First-principles data

When an H atom (of a hydroxyl; nearest O at 0.991 and 1.71 Å; its O has Zn at 1.94 Å (which has 4 O), Ga at 2.13 Å (5 O), In at 2.39 Å (6 O)) at interstitial H (charge -1; as a hydroxyl; nearest metals Zn at 2.1 Å, Ga at 2.3 Å, Ga at 2.5 Å, In at 2.9 Å and In at 3.2 Å) in amorphous InGaZnO4 (cooled at 270 K/ps) is calculated with HSE06 on r2SCAN geometries (remark: such values missed their lab check, which had only other elements; a learned potential made the glass; metals trap two of the electrons, and in HSE06 such forms are almost never as stable as charge +1; includes a lasting rearrangement of the glass), the quadrupolar coupling C_Q(²H) is 0.214 MHz and the EFG tensor asymmetry is 0.12.